DFT results

Calculations on Cs2LiTlCl6 [Fm-3m, cubic] with r2SCAN+rVV10 yield an average electron effective mass of 0.50 m0. With r2SCAN+rVV10, we obtain for KTbSnCl6 [P-31c, trigonal] a mean atomic volume of 31.4 A^3/atom.